First-principles data

orthorhombic Ti4N4Cl3Br (Fmm2); PBE+D3(BJ) (remark: doubtful); average electron effective mass: 0.34 m0